| Crystal | Symmetry | Method | Remark | Result |
|---|---|---|---|---|
| hexagonal ClHOSr | P63mc | DFT-r2SCAN | doubtful | hole mass (harmonic mean over directions) 4.574 m_e |
| monoclinic Pb5Se4SnTe2 | Pm | rMS-RPBEl | - | theoretical band gap 0.0 eV |